First-principles data

- Sc6IrRuPt4 (C2/m): BLYP (remark: doubtful: it includes the strain energy of another functional's geometry) formation energy referenced to the P-3m1 phases of Sc3RuPt2 and Sc3IrPt2 -1.913 meV per atom